{"formula": "triclinic AgGeF6", "sg": "P-1", "xc": "r2SCAN+rVV10", "mean atomic volume [A^3/atom]": 12.4}